Al5P2As3 in R3m, (11-20) surface, 5.9 Å film by MACE-MPA-0+D3(BJ) (machine-learned potential) => specific surface energy 0.9 J m⁻²
KNi2Se2 in I4/mmm, neutral potassium monovacancy, calculated in a cell of 25 atoms by DFT (PBEsol) => DOS near EF (about ±0.4 eV) 1.116 states/eV per atom
rock-salt CaS in Fm-3m, P substituting for S, 6.25% P by DFT (PBEsol) => total spin moment per cell 1 μ_B, maximum spin magnetic moment on a single atom 0.412 μ_B
TiWGe2Si2 in C2, (100) surface, 8.3 Å film by DFT (PBEsol) => specific surface energy 1.7 J m⁻²
Fe4CoPdNi2 in Amm2, neutral iron on the palladium site, calculated in a cell of 32 atoms by DFT (PBEsol) => average outward relaxation of the first-neighbor shell around the defect -0.041 Å, maximum change in position of a host atom 0.104 Å
Cs4HgCdTe2 in R-3m, neutral tellurium monovacancy, biaxial ε∥ = -2% in (0001) ({111} in cubic indices), 32 atoms/cell by DFT (PBE) => average outward relaxation of the first-neighbor shell around the defect 0.024 Å, maximum change in position of a host atom 0.176 Å
Si3CGe2 in P3m1 by DFT-LDA => DOS near EF (about ±0.4 eV) 0.148 states/eV per atom
cubic BaF2(111) surface in Fm-3m, film thickness 10.9 Å by DFT-LDA => computed minimum direct band gap 6.051 eV [measured: bulk BaF2 (fluorite, Fm-3m): smallest direct gap 11.0 eV (single crystal, Γ15-Γ1 interband transition, above exciton peak, reflection spectra)]